At the r2SCAN level, Ni$_{2}$SnSb (Pmmn) shows an a-axis length of 3.947 Å, a unit cell dimension b of 5.051 Å, a length of lattice vector c of 6.821 Å, a density ρ of 8.739 g cm⁻³, an average distance from each atom to its closest neighbor of 2.555 Å and a minimum nearest-neighbour distance of 2.512 Å. At the mBEEF level, the point defect Sb$_{P}$ (next to 1 Al, 2 Ga and 1 In) in InGa$_{4}$Al$_{3}$P$_{8}$ (P$\bar{4}$2m) (1 of 16 replaced) (remark: doubtful: it includes the strain energy of another functional's geometry) shows a substitution energy E$_{sub}$ of 1.15 eV. According to r2SCAN, a neutral Sn-on-Pb antisite (site 1 of 2) in Pb3SnS4 (R-3m) (32-atom cell, from the pure elements) has a formation enthalpy of 0.47 eV. According to HSE06, the (101) surface plane of CoIn$_{2}$ (I4/mcm) (10.5 Å thick) has a computed band gap of 0.00 eV. According to r²SCAN+D3(BJ), a sheet of Pt3SeS5 (Cm) (2 layers) (remark: doubtful) has a hole effective mass (harmonic mean over directions) of 0.713 m0. At the SOGGA level, the (001) surface of WAl (P4/nmm) (11.6 Å film) shows a vacuum work function of 3.68 eV. According to PBEsol, Ge$_{2}$Sn$_{3}$C$_{3}$ (Pm) has an average volume per atom of 17.7 Å³ per atom. At the SevenNet-0 (machine-learned potential) level, KReCl$_{6}$ (Fm$\bar{3}$m) shows a Poisson's ratio (Hill) of 0.311, a longitudinal acoustic velocity (polycrystalline average) of 2.420 km/s, a transverse acoustic velocity v$_{T}$ in polycrystalline form of 1.268 km/s and a Debye temperature from elastic constants of 121.3 K. At the HSE06 level, the point defect Cd$_{In}$ in InAl$_{5}$PAs$_{5}$ (P3m1) (1 of 4 replaced) shows a computed largest E$_{g}$ near the Fermi energy of 1.419 eV and a computed occupied-unoccupied gap of 0.000 eV. At the optPBE-vdW level, a neutral Cu vacancy in RuCo2CuAl4 (R-3m) (32-atom cell) shows a DOS within ~0.4 eV of E$_{F}$ of 0.558 states/eV per atom. At the HSE06 level, the (110) surface plane of MgIrAgIn (F$\bar{4}$3m) (6.8 Å thick) shows a computed band gap of 0.00 eV. At the r2SCAN level, the point defect Ni$_{Co}$ in CoPdP (P4/nmm) (1 of 8 replaced) shows a DOS within ~0.4 eV of E$_{F}$ of 0.332 states/eV per atom. According to LDA, the (100) surface plane of Pt$_{2}$NiZn (I4/mmm) (9.7 Å thick) has a vacuum work function of 5.46 eV. According to PBEsol, the point defect Na$_{Nb}$ in fergusonite yttrium niobate (C2/c) (1 of 4 replaced) has a cell spin magnetic moment of 4 μ_B and a maximum local spin moment of 0.541 μ_B. According to PBEsol, a (0001) slab of Fe (iron) (t ≈ 8 Å, outermost Fe atoms replaced with Ni) (remark: doubtful) has an average distance from each atom to its closest neighbor of 2.425 Å. According to PBEsol, the (001) surface plane of HfMn$_{4}$P$_{2}$ (P4$_{2}$/mnm) (9.0 Å thick) has a surface energy σ of 3.07 J m-2. At the r2SCAN level, the point defect Co$_{Al}$ in MnAl$_{12}$ (Im$\bar{3}$) (dopant: Co, 4.17%) shows an a-axis length of 7.362 Å, an avg. dopant–NN distance (11 neighbors) of 2.670 Å and a volume change per atom of -2.064 %. According to r2SCAN, the (110) surface plane of Y$_{5}$Bi$_{4}$Se (I4/m) (13.7 Å thick) has a surface energy σ of 0.83 J m-2. According to PET-OMAD-S (machine-learned potential), the neutral point defect Ta$_{Zr}$ (site 1 of 2) in a sheet of Zr$_{2}$TaSnSe$_{8}$ (36-atom cell, chemical potentials of the pure elements) has a formation enthalpy of 1.70 eV. According to HSE12s, Nb$_{3}$S$_{4}$ (P6$_{3}$/m) has a DOS within ~0.4 eV of E$_{F}$ of 0.311 states/eV per atom. According to r2SCAN, the (11$\bar{2}$0) surface plane of CsScS$_{2}$ (R3m) (5.7 Å thick) has an ionisation energy of 4.03 eV. At the rev-vdW-DF2 level, the (110) surface plane of MgTaRh$_{2}$ (P4/mmm) (10.7 Å thick) shows a vacuum work function of 4.64 eV. At the optB88-vdW level, In substituting for Si in LaZnSi (P63/mmc) (1 in 12) shows a DOS within ~0.4 eV of E$_{F}$ of 0.656 states/eV per atom. At the mBEEF level, the (010) surface of WCoPt (Imm2) (9.2 Å film) (remark: doubtful: it includes the strain energy of another functional's geometry) shows a surface energy σ of 2.74 J m-2. At the PBEsol level, Ir$_{8}$Si$_{3}$Ge (Pm) shows a formation energy of -0.40 eV atom⁻¹. At the r²SCAN+D3(BJ) level, Cd substituting for Bi in Ca2Bi2Se5 (P-3m1) (1 in 8) shows a substitution energy E$_{sub}$ of 0.61 eV. At the r²SCAN+rVV10 level, the point defect Na$_{Al}$ in AlSb (aluminum antimonide) (1 of 16 replaced) shows a substitution energy E$_{sub}$ of 1.88 eV. According to HISS, the point defect Sn$_{Ge}$ (next to 2 C and 2 Si) in Ge$_{2}$Si$_{7}$C (Imm2) (dopant: Sn, 25%) has a computed largest E$_{g}$ near the Fermi energy of 0.495 eV and a computed occupied-unoccupied gap of 0.495 eV. According to LAK, PtSn$_{4}$ (Ccce) (remark: doubtful) has a DOS within ~0.4 eV of E$_{F}$ of 0.317 states/eV per atom. At the BLYP level, Mn$_{2}$AlGa$_{5}$ (C222) shows a DOS within ~0.4 eV of E$_{F}$ of 0.514 states/eV per atom, a spin polarisation in the vicinity of the Fermi level of 8.92 % and a maximum local spin moment of 2.719 μ_B. At the PBEsol level, MoRu$_{2}$Co (P$\bar{6}$m2) shows a longitudinal acoustic velocity (polycrystalline average) of 6.442 km/s, a transverse acoustic velocity v$_{T}$ in polycrystalline form of 3.461 km/s and a Debye temperature from elastic constants of 486.9 K. At the HSEsol level, the point defect Cu$_{Mn}$ in theta-manganese mononitride (1 of 16 replaced) shows a cell spin magnetic moment of 5.106 μ_B and a maximum local spin moment of 3.649 μ_B.